crystal & space group & system & functional & remark & vacancy-induced Δμ$_{tot}$ [μB] \\
\hline
MnZrGe & Pnma & neutral Mn vacancy (V$_{\mathrm{Mn}}$) & DFT (r2SCAN) & - & 4.04 \\
NiMgGe$_{2}$O$_{6}$ & C2/c & neutral O vacancy (V$_{\mathrm{O}}$) & r²SCAN+U & - & 0.00 \\
Ga$_{5}$CuSe$_{8}$ & P$\bar{4}$2m & neutral Ga vacancy (V$_{\mathrm{Ga}}$) & r²SCAN+rVV10 & unsure & 0.00 \\
AgAlTe2 & I-42d & neutral Al vacancy & DFT (r2SCAN) & - & 0.96 \\
wurtzite aluminium nitride & P6$_{3}$mc & neutral N vacancy (V$_{\mathrm{N}}$) & DFT (PBEsol) & - & 1 \\
ThCu$_{2}$K$_{2}$S$_{4}$ & C2/m & neutral Cu vacancy (V$_{\mathrm{Cu}}$) & DFT (r2SCAN) & - & 0.02 \\
Ni4Nb2O9 & Pbcn & neutral O vacancy & r²SCAN+U+rVV10 & - & 0.00 \\
Zr$_{8}$ON$_{2}$ & C2/m & neutral N vacancy (V$_{\mathrm{N}}$) & DFT (r2SCAN) & - & 0.00 \\
IrMnNb & Imma & neutral Ir vacancy (V$_{\mathrm{Ir}}$) & DFT (r2SCAN) & - & 0.00 \\
MgAg$_{2}$SiSe$_{4}$ & I$\bar{4}$2m & neutral Se vacancy (V$_{\mathrm{Se}}$) & DFT (r2SCAN) & - & 0.00 \\
NbTiSbO$_{6}$ & P$\bar{1}$ & neutral O vacancy (V$_{\mathrm{O}}$) & DFT (r2SCAN) & - & 0.00 \\
Ca$_{3}$GeN & Pm$\bar{3}$m & neutral N vacancy (V$_{\mathrm{N}}$) & DFT (r2SCAN) & - & -2.66 \\
Bi5Fe2O12 & C2/m & neutral Fe vacancy & r²SCAN+U & - & -4.15 \\
delta-gallium monoselenide & P6$_{3}$mc & neutral Ga vacancy (V$_{\mathrm{Ga}}$) & r²SCAN+rVV10 & - & 0.00 \\
Pd$_{2}$Sc$_{7}$Te$_{2}$ & Imm2 & neutral Sc vacancy (V$_{\mathrm{Sc}}$) & DFT (r2SCAN) & - & 0.00 \\
Zn$_{2}$Si$_{2}$AsP$_{3}$ & C2 & neutral Zn vacancy (V$_{\mathrm{Zn}}$) & DFT (r2SCAN) & - & 0.80 \\
HfTa2W3N3 & Pmmn & neutral Ta vacancy & DFT (r2SCAN) & - & 0.00 \\
AlHg$_{2}$CuTe$_{4}$ & I$\bar{4}$ & neutral Cu vacancy (V$_{\mathrm{Cu}}$) & r²SCAN+rVV10 & - & 0.00 \\
SnTi$_{4}$N$_{3}$ & P6$_{3}$/mmc & neutral N vacancy (V$_{\mathrm{N}}$) & DFT (r2SCAN) & - & 0.00 \\
chalcopyrite silver selenogallate & - & neutral Ga vacancy (V$_{\mathrm{Ga}}$) & r²SCAN+rVV10 & - & 0.00 \\
AlGaZnO$_{4}$ & Imma & neutral O vacancy (V$_{\mathrm{O}}$) & hybrid DFT (HSE06) & - & 0.00 \\
BaSiN$_{2}$ & Cmce & neutral N vacancy (V$_{\mathrm{N}}$) & DFT (r2SCAN) & - & 1 \\
Nb$_{4}$Tl$_{4}$O$_{13}$ & Pmma & neutral O vacancy (V$_{\mathrm{O}}$) & DFT (r2SCAN) & - & 0.00 \\
Mn$_{2}$LaBa$_{3}$O$_{8}$ & Amm2 & neutral O vacancy (V$_{\mathrm{O}}$) & DFT (r2SCAN) & - & 2 \\